Calculated properties

r2SCAN gives Ge grain boundary diffusion along the Σ9 (221)[1-10] symmetric tilt boundary in fcc Al (remark: this method missed its lab check) an energy difference between substitutional Ge and the most stable state of Ge there of 0.00 eV, an excess energy of the Ge_Al–V_Al defect complex over the most favorable Ge state there of 0.36 eV and an energy difference between the Ge interstitial or interstitialcy and the most stable state of Ge there of 0.52 eV.
RPBE gives Ge diffusion along the Σ5 (210)[001] symmetric tilt grain boundary in fcc Cu (remark: the same calculation in r2SCAN missed its lab check) an energy difference between substitutional Ge and the most stable state of Ge there of 0.00 eV, an excess energy of the Ge_Cu–V_Cu defect complex over the most favorable Ge state there of 0.35 eV and an energy difference between the Ge interstitial or interstitialcy and the most stable state of Ge there of 0.25 eV.
RPBE predicts that Ge diffusion along the Σ5 (310)[001] symmetric tilt grain boundary in fcc Au (remark: the same calculation in r2SCAN missed its lab check) has an energy difference between substitutional Ge and the most stable state of Ge there of 0.00 eV and an excess energy of the Ge_Au–V_Au defect complex over the most favorable Ge state there of 0.15 eV.